formula, space group, case, theory, remark, result
Ga3PAsSb, P3m1, "(11-20) surface, 6.1 Å film", DFT (PBEsol), -, ionization potential 5.00 eV
Al4 Ge1 O8, "C2/m, #12", "(001) slab, 15.2 Å film", DFT (PBE), -, electron affinity (EA) 4.69 eV
As2 Ga1 In2 N1, "I-4m2, #119", "(100) slab, 4.0 Å film", DFT (PBE), -, average nearest-neighbor distance 2.277 Å; film thickness measured between the outermost atomic centers 4.087 Å; min. internuclear distance 2.077 Å
C2 Nb1 Ti1, "R-3m, #166", "(10-10) slab, 3.6 Å film", r2SCAN meta-GGA, doubtful: it includes the strain energy of another functional's geometry, specific surface energy 2.91 J/m^2